First-principles data

Formula & System & Theory & Remark & Bond length F-Cl [Å] & Height above the adsorbate-free surface's top heavy atom [Å] \\
\hline
(0001)-oriented 4H-SiC with all top-layer Si atoms capped 1:1 by H & F atom (in ClF, which has no bond to the surface; bonded to Cl) of reacted ClF3 (split into ClF (with no bond to the surface) and 2 × F (on Si)), adsorbed at a surface density of 1.02 × 10¹⁴ per cm² & r2SCAN+rVV10 & other products may be lower & 1.69 & 4.8 \\